Cs2Hg2Br2I3Cl (Pm) by DFT (LDA) (remark: doubtful: it includes the strain energy of another functional's geometry) => energy of mixing from CsHgBrI2 and CsHgBrCl2 in the P21/m structure 4.233 meV/atom